DFT results

At the r²SCAN+rVV10 level, Ho3TlC (Pm-3m) shows a shear modulus μ of 76 GPa and a Young's modulus E of 178 GPa. According to rev-vdW-DF2, orthorhombic palladium disulfide has a crystal density of 4.93 g cm⁻³, an energy above the convex hull of competing phases of -27 meV/atom and a density of states at the Fermi energy of 0.07 per eV per atom. In experiments on it, the density is 4.75 g/cm³. At the DFT (r2SCAN) level, Co16Si15As (Fm-3m) shows a maximum local moment m_max of 0.98 μB, a saturation magnetisation μ_0M_s of 0.49 T, a magnitude of the spin polarisation P at the Fermi energy of 41 % and a ferromagnetic stabilization energy relative to the lowest competing magnetic order of 62 meV per magnetic atom. According to r²SCAN+rVV10, the (010) surface plane of CdZn2O3 (Cmc21) has a γ_surf of 1.21 J/m². At the DFT (r2SCAN) level, a dilute Cr solute in C49 TiSi2 (Cmcm) shows a solution energy of Cr of 0.47 eV, a ΔH_sol(Cr) at saturation of 1.27 eV and a change in supercell volume due to one Cr atom of -2.5 Å³. According to DFT (r2SCAN), Hf3Si (P42/n) has a magnetization M of 0.00 μ_B/atom. At the DFT (r2SCAN) level, Mn4Co3 (R-3) shows a shear modulus μ of 104 GPa and a Young's modulus E of 259 GPa. At the r²SCAN+rVV10 level, Ca2AlO3Cl (P4/nmm) shows a cell volume per atom of 13.4 Å³ per atom. At the DFT (r2SCAN) level, the (100) surface of Aurivillius-phase SrBi2Ta2O9 (Cmc21) shows a ΔE_ads of undissociated H2 at the r²SCAN level of -0.08 eV. According to an optimally tuned hybrid (PBE-based), MgIn2SnO6 (R3) has a tuned short-range exact-exchange mixing parameter of 24.5 % and a spread of the Wannier function used for tuning of 1.22 Å². At the DFT (r2SCAN) level, Sr4ZrO6 (R-3c) shows a magnetization M of 0.00 μ_B/atom. At the DFT (r2SCAN) level, paramontroseite vanadium dioxide shows a crystal density of 4.35 g cm⁻³, an energy above the convex hull of competing phases of 68 meV/atom, a cohesive energy E_c of 6.02 eV atom⁻¹ and a density of states at the Fermi energy of 0.41 per eV per atom. In experiments on VO2 (Pnma), the density is 4 g/cm³ (paramontroseite, orthorhombic). In experiments on VO2 (P21/c), the cohesive energy is 5.96 eV per atom (heats of formation).